ωB97M-V/SMD//B3LYP-D4 gives the intermediate in the aqueous cleavage of the Si-F bond of Si(SiH3)3-F (a cluster model of silicon after a halogen's etch) by OH⁻ (6 further explicit waters, etchant at 1 mol/L, associative path; at this point: adduct) a Wiberg bond index (WBI) for the Si-F bond to the departing group of 0.33, a q_IAO(central Si) of 0.61 e, an IAO charge on the leaving F of -0.70 e and a Wiberg bond index (WBI) for the new Si-O bond of 0.50.
ωB97M-V/SMD//B3LYP-D4 predicts that the intermediate in the aqueous cleavage of the Si-F bond of Si(OSiH3)3-F (a cluster model of fluorinated SiO2) by water (helped by HF) (3 further explicit waters, etchant at 1 mol/L, associative path; at this point: adduct) has a Wiberg bond index (WBI) for the Si-F bond to the departing group of 0.47, a q_IAO(central Si) of 1.90 e and an IAO charge on the leaving F of -0.63 e.
ωB97M-V/SMD//B3LYP-D4 predicts that the second transition state in the aqueous cleavage of the Si-F bond of Si(OH)2F-F by acid hydrolysis with H3O⁺ (3 further explicit waters, etchant at 1 mol/L, associative path; at this point: 2 H transfers) has a Wiberg bond index (WBI) for the Si-F bond to the departing group of 0.44, a q_IAO(central Si) of 1.98 e and an IAO charge on the leaving F of -0.59 e.
ωB97M-V/SMD//B3LYP-D4 gives the first transition state in the aqueous cleavage of the Si-F bond of Si(SiH3)3-F (a cluster model of silicon after a halogen's etch) by OH⁻ (3 further explicit waters, etchant at 1 mol/L, associative path; at this point: Si-O forms and H transfer) a Wiberg bond index (WBI) for the Si-F bond to the departing group of 0.49, a q_IAO(central Si) of 0.55 e, an IAO charge on the leaving F of -0.65 e and a bond order (Wiberg) of the nascent Si–O bond of 0.20.
ωB97M-V/SMD//B3LYP-D4 gives the second transition state in the aqueous cleavage of the Si-F bond of Si(SiH3)3-F (a cluster model of silicon after a halogen's etch) by water (6 further explicit waters, in pure water, associative path; at this point: Si-F breaks and H transfer) a Wiberg bond index (WBI) for the Si-F bond to the departing group of 0.30, a q_IAO(central Si) of 0.67 e and an IAO charge on the leaving F of -0.63 e.